Computed values

| Compound | Symmetry | Method | Result |
|---|---|---|---|
| KAg₂F₃ | #36 | r2SCAN | mean Bader basin volume (K) 17.7 Å³; mean Bader basin volume (Ag) 18.7 Å³; mean Bader basin volume (F) 13.2 Å³ |
| Ca₂InTaO₆ | #12 | r2SCAN | mean Bader basin volume (Ca) 12.1 Å³; mean Bader basin volume (In) 11.2 Å³; mean Bader basin volume (Ta) 8.8 Å³; mean Bader basin volume (O) 13.7 Å³ |
| C₂₄H₃₀Cl₂N₆Pd | #2 | r2SCAN+rVV10 | mean Bader basin volume (N) 13.0 Å³; mean Bader basin volume (H) 6.6 Å³; mean Bader basin volume (Pd) 18.4 Å³; mean Bader basin volume (C) 9.7 Å³; mean Bader basin volume (Cl) 30.2 Å³ |
| Na3LiZr2Se6 | C2/m | r2SCAN | mean Bader basin volume (Na) 9.4 Å³; mean Bader basin volume (Li) 4.0 Å³; mean Bader basin volume (Zr) 13.5 Å³; mean Bader basin volume (Se) 36.5 Å³ |
| LiTl₂Pu₃O₁₂ | #12 | r2SCAN+U | mean Bader basin volume (Li) 3.0 Å³; mean Bader basin volume (Tl) 34.6 Å³; mean Bader basin volume (Pu) 13.2 Å³; mean Bader basin volume (O) 15.6 Å³ |
| YInTe₂ | #12 | r2SCAN+rVV10 | mean Bader basin volume (Y) 16.5 Å³; mean Bader basin volume (In) 30.9 Å³; mean Bader basin volume (Te) 44.9 Å³ |
| Sr₂MnV₂O₈(OH) | #4 | r2SCAN+U | mean Bader basin volume (Sr) 16.8 Å³; mean Bader basin volume (Mn) 7.8 Å³; mean Bader basin volume (V) 7.3 Å³; mean Bader basin volume (O) 14.6 Å³; mean Bader basin volume (H) 1.3 Å³ |
| Ca₃Cu₂Ge₄ | #12 | r2SCAN | mean Bader basin volume (Ca) 13.9 Å³; mean Bader basin volume (Cu) 17.0 Å³; mean Bader basin volume (Ge) 26.5 Å³ |
| Fe₄GaGe₃ | #146 | r2SCAN | mean Bader basin volume (Fe) 11.6 Å³; mean Bader basin volume (Ga) 13.2 Å³; mean Bader basin volume (Ge) 14.8 Å³ |
| glauberite Na₂Ca(SO₄)₂ | - | r2SCAN | mean Bader basin volume (Na) 8.7 Å³; mean Bader basin volume (Ca) 11.8 Å³; mean Bader basin volume (S) 3.4 Å³; mean Bader basin volume (O) 16.0 Å³ |
| Ba2CaYSe4 | P2/m | r2SCAN+rVV10 | mean Bader basin volume (Ba) 27.8 Å³; mean Bader basin volume (Ca) 14.1 Å³; mean Bader basin volume (Y) 16.4 Å³; mean Bader basin volume (Se) 37.4 Å³ |
| SrNiTiS3 | P21/m | r2SCAN | mean Bader basin volume (Sr) 18.1 Å³; mean Bader basin volume (Ni) 11.7 Å³; mean Bader basin volume (Ti) 9.4 Å³; mean Bader basin volume (S) 24.8 Å³ |
| NaFe(SO₄)F | #15 | r2SCAN+U | mean Bader basin volume (Na) 8.7 Å³; mean Bader basin volume (Fe) 9.6 Å³; mean Bader basin volume (S) 3.5 Å³; mean Bader basin volume (O) 15.2 Å³; mean Bader basin volume (F) 13.2 Å³ |
| C22H12Cl2 | P21/c | r2SCAN+rVV10 | mean Bader basin volume (C) 10.2 Å³; mean Bader basin volume (H) 6.8 Å³; mean Bader basin volume (Cl) 29.2 Å³ |
| CuAuSbTe | #166 | r2SCAN | mean Bader basin volume (Cu) 14.8 Å³; mean Bader basin volume (Au) 23.9 Å³; mean Bader basin volume (Sb) 25.2 Å³; mean Bader basin volume (Te) 31.2 Å³ |
| Ti₁₂SnBi₃ | #47 | r2SCAN | mean Bader basin volume (Ti) 14.9 Å³; mean Bader basin volume (Sn) 28.9 Å³; mean Bader basin volume (Bi) 30.1 Å³ |